Calculated properties

According to HSE06 + one-dimensional multiphonon theory, an As substitutional on Ga (As_{Ga}) in wurtzite gallium nitride (P6₃mc) (μ_tot(q = +2) = 0 μB, μ_tot(q = +1) = 1 μB) (remark: one charge is never the lowest (negative U); from an extrapolated curve; near or past the s-wave limit, so it only shows fast capture; such values missed their lab check badly, and real capture can be far faster) has a direct multiphonon-emission cross section for conduction-band electron capture at room temperature, q = +2 of 4.9e-14 cm², a direct multiphonon-emission cross section for conduction-band electron capture at 150 K, q = +2 of 1.8e-14 cm², a direct multiphonon-emission cross section for conduction-band electron capture at 450 K, q = +2 of 1.1e-13 cm², an electron capture coefficient C_n at room temperature by direct multiphonon capture, initial charge state +2 of 1.3e-06 cm³/s and a thermal activation energy of σ_n near 300 K, electron capture at q = +2 of 0.05 eV.